Computed values

CoSiTe (Pbca); r2SCAN+rVV10; heat of formation -0.18 eV/atom
Mg14Ge17N32 (P1); r2SCAN; energy relative to competing phases 32 meV atom⁻¹